{"formula": "reaction Al(N(CH3)2)2* → Al(N(CH3)2)* + N(CH3)2* on Al-terminated θ-CuAl2(001) precovered with 13.7 O per nm²", "case": "1.46 nm² surface supercell", "xc": "RPBE//rev-vdW-DF2", "remark": "the layer has a lower arrangement that the search missed; the saddle has no imaginary mode on a rigid slab; the surface itself rearranges; the layer rearranges into a lower form than its reference; may include a further rebuilding of the surface", "ETS(covered) − ETS(clean), both relative to the gas phase [eV]": -1.46}
{"formula": "low-cristobalite SiO₂ (101) facet terminated by single silanols at 4.9/nm²", "case": "Hf atom (in Cl3H2HfO3Si; bonded to O and 3 Cl, and to O of the surface) of the adsorbed product of the step Si-O-H* + HfCl4 → Si-O-HfCl3* + HCl (earlier: SiCl4 binds at O-H and loses Cl as HCl, then H2O replaces the grafted group's Cl with OH, releasing HCl (three times)), at a coverage of 0.61/nm²", "xc": "PBEsol ΔSCF on r2SCAN+rVV10 geometries", "remark": "its lab check passed, but had no case like this; its calibration, in a metal, may not carry over; the product may have lower forms; less sure for a transition metal in a compound", "binding energy Eb of the hafnium 4f7/2 level with respect to the vacuum level of the surface without adsorbates (calibrated to one measured line) [eV]": 22.63}
{"formula": "bare bixbyite Sc2O3(111)", "case": "reaction Sc* + SiCl4(g) → [1 Si in Sc's place, with 1 Cl adsorbed]* + ScCl3(g) at a top Sc atom (originally bonded to 5 O), 1.67 nm² cell", "xc": "ωB97M-V//r2SCAN+rVV10", "remark": "not checked against measurements", "energy of reaction for the conversion [eV]": -1.22}
{"formula": "gaseous LaCl3(NHMe2)", "case": "name: trichloro(dimethylamine)lanthanum", "xc": "ωB97M-V//ωB97X-D3(BJ)", "remark": "not checked against measurements", "vertical ionization energy [eV]": 10.72, "adiabatic ionization energy (cation is a weakly bound complex of fragments) [eV]": 8.85, "vertical electron affinity (VEA) [eV]": 0.01, "EA (adiabatic) [eV]": 0.55, "anion vertical electron detachment energy (VEDE) [eV]": 1.10}
{"formula": "pair of neutral P and Mo atoms in vacuum", "case": "zero of energy at infinitely separated atoms, lowest electronic state obtained", "xc": "scalar-relativistic LDA", "remark": "not checked against measurements", "interaction energy ΔE_int at 0.2 Å [eV]": 11373.5, "interaction energy ΔE_int at 0.25 Å [eV]": 6959.1, "interaction energy ΔE_int at 0.3 Å [eV]": 4552.6, "interaction energy ΔE_int at 0.35 Å [eV]": 3157.5, "interaction energy ΔE_int at 0.4 Å [eV]": 2266.8, "interaction energy ΔE_int at 0.45 Å [eV]": 1622.9}
{"formula": "monoclinic Hf₀.₅Zr₀.₅O₂, space group P21/c, with Al on 9.38% and P on 9.38% of cation sites", "case": "relaxed lattice parameters and positions (zero stress), one Hf₁₃Zr₁₃Al₃P₃O₆₄ SQS, no configurational averaging", "xc": "r2SCAN+rVV10", "mean net Bader charge of Al [e]": 2.60, "mean net Bader charge of Hf [e]": 2.72, "mean net Bader charge of Zr [e]": 2.68, "mean net Bader charge of P [e]": 3.87, "mean net Bader charge of O [e]": -1.40}
{"formula": "amorphous oxide with a metal composition of In:Ga:Zn = 2:1:1", "case": "O atom (bonded to 1 In, 1 Ga and 2 Zn; 3.00 Å from the defect) at an O vacancy (charge 0; the missing O was bonded to 1 In, 1 Ga and 1 Zn; nearest metals Zn at 1.5 Å, Ga at 1.7 Å, In at 2.1 Å, Ga at 2.9 Å and Zn at 3.5 Å)", "xc": "LAK on r2SCAN geometries", "remark": "such values missed their lab check; a learned potential made the glass", "¹⁷O QCC (C_Q) [MHz]": 2.36}
{"formula": "SiHF3 adsorbed on Rh(111)", "xc": "rev-vdW-DF2", "remark": "this method missed its lab check; some starts fell apart, so it may be short-lived", "chemisorption or physisorption energy (negative if bound) [eV]": -0.21, "formation energy E_f with respect to gaseous HF, SiH₄ and H₂ [eV]": -4.13}